Simulation summary

dissociation step *Pt(CH3)2 → *Pt(CH3) + *CH3 on the (111) facet of Pt; optB88-vdW//rev-vdW-DF2 (remark: this method puts whole depositions too far uphill); reaction energy E_rxn, non-interacting separate adsorbates -0.01 eV
clean TiN(100) vs. a-SiO2 with 4.1 OH/nm², initial uptake of bis(tert-butylimido)bis(dimethylamido)molybdenum after the inhibitor 3-hexyne (100 Pa; a full layer wherever it stays), precursor pressure at the surface 10 Pa; transition-state theory on rev-vdW-DF2//r²SCAN+rVV10 (no better than guessing on published processes) (remark: this method missed its lab check on sticking probabilities; first steps on ideal surfaces, not a film's selectivity; one patch of a glass that a learned potential made; the limits are for a further step that takes 1 s or no time; the slab has a lower form; this approach missed its lab check on selectivity; uptake on SiO2 may be too high; uptake on TiN(100) is rough); lower-bound log₁₀ uptake-rate ratio, TiN(100)/SiO2, at 350 °C -28.8; log10 of the TiN(100)/SiO2 uptake rate ratio, upper limit, at 350 °C -26.3